Computed values

PBEsol+D3(BJ) gives Na4SiGeSO5 [Cm] (remark: doubtful: it includes the strain energy of another functional's geometry) a ΔE_mix vs. Cm Na₄SiGeO₆ and Cm Na₄SiGeS₆ of 67.95 meV per atom.
PBEsol+D3(BJ) predicts that Na₄SiGeS₄O₂ [Cm] (remark: doubtful: it includes the strain energy of another functional's geometry) has a ΔE_mix vs. Cm Na₄SiGeO₆ and Cm Na₄SiGeS₆ of -25.64 meV per atom.